DFT results

Cu2ZnSiS4 in Pmn21, Zr substituting for Zn, 1 in 4 by DFT (PBEsol) => theoretical widest DOS gap near the Fermi level EF 1.237 eV, theoretical HOMO-LUMO energy gap ΔEHL 0.087 eV [measured: undoped Cu2ZnSiS4 (wurtz-stannite, Pmn21): band gap = 2.99 eV (indirect, E perpendicular to c, extrapolated to 0 K)]
Cu₂PdCo₄Ni in No. 123 by PBEsol+DMFT => theoretical energy gap 0.00 eV
Ba₂Sr₂HfSnS₈ in No. 6 by DFT (r2SCAN) => me* 0.82 m₀
ordered Mo₀.₅W₁.₅Sb₃ in No. 8 by DFT (PBEsol) => mean density of states in a window of roughly ±0.4 eV centred on EF 0.493 states/eV per atom, mixing energy relative to Mo₂Sb₃ and W₂Sb₃ in the C2/m structure 0.054 meV/atom
MnPd4Cu4 in I4/mmm by OFR2 => mean density of states in a window of roughly ±0.2 eV centred on EF 0.389 states/eV per atom, spin polarization ratio near the Fermi energy -6.49 %, maximum local spin moment 3.792 Bohr magnetons
NiSnBi(112̄0) slab in No. 166, 8.5 Å film by hybrid DFT (HSE06) (remark: doubtful) => mean density of states in a window of roughly ±0.2 eV centred on EF 0.329 states/eV per atom
ordered Sn₀.₅Ge₀.₅Se₀.₇₅Te₀.₂₅ in No. 6 by DFT (r2SCAN) => theoretical widest DOS gap near the Fermi level EF 0.876 eV, theoretical HOMO-LUMO energy gap ΔEHL 0.876 eV
Ag6Cu in I4/mmm, neutral Cu-on-Ag antisite (site 2 of 3), 35-atom cell by DFT (r2SCAN) => mean outward relaxation of the nearest neighbours around the defect -0.047 Å, maximum displacement of a host atom from its unrelaxed position 0.051 Å